First-principles data

formula & symmetry & method & remark & formation energy from the elements [eV per atom] & measured \\
\hline
rhombohedral FeCo$_{3}$S$_{8}$ & R$\bar{3}$ & WC & doubtful: it includes the strain energy of another functional's geometry & -0.57 & - \\
hexagonal LuCr$_{6}$Si$_{6}$ & P6/mmm & PBE & - & -0.37 & - \\
tetragonal Ba$_{2}$PbZrO$_{6}$ & P4/mmm & PBEsol & - & -2.66 & - \\
orthorhombic ordered Hf$_{0.5}$Zr$_{0.25}$Ti$_{0.25}$N & Pmm2 & r2SCAN & doubtful: it includes the strain energy of another functional's geometry & -1.97 & - \\
Os4Hg3Si3 & C2/m & PBEsol & - & 0.15 & - \\
trigonal cadmium(II) chloride & P$\bar{3}$m1 & SevenNet-l3i5+D3(BJ) (machine-learned potential) & - & -1.20 & CdCl2 (R-3m): formation enthalpy -389 kJ/mol (298 K) \\
rhombohedral ordered Ge$_{0.9}$Si$_{0.1}$ & R3m & SevenNet-0 (machine-learned potential) & - & 0.00 & - \\
rhombohedral SnCdSe$_{2}$ & R$\bar{3}$m & r2SCAN & - & -0.52 & - \\
trigonal YAuOTe & P3m1 & PBE & - & -1.36 & - \\
tetragonal NiRu & P4/mmm & SevenNet-0 (machine-learned potential) & - & 0.14 & - \\
YPbPS & P4/mmm & SevenNet-0 (machine-learned potential) & - & -1.05 & - \\
orthorhombic ordered HfGe$_{0.5}$Si$_{0.5}$O$_{4}$ & Cmm2 & MACE-MPA-0 (machine-learned potential) & - & -2.90 & - \\
rhombohedral PbSnSSe & R3m & PBEsol & - & -0.50 & - \\
orthorhombic ordered CdS$_{0.5}$Se$_{0.5}$ & Pmc2$_{1}$ & LAK & doubtful: it includes the strain energy of another functional's geometry & -0.86 & - \\
tetragonal LiMgBi & P4/nmm & r2SCAN & - & -0.45 & - \\
Rb3Y2P3 & R-3m & PBEsol & - & -0.42 & - \\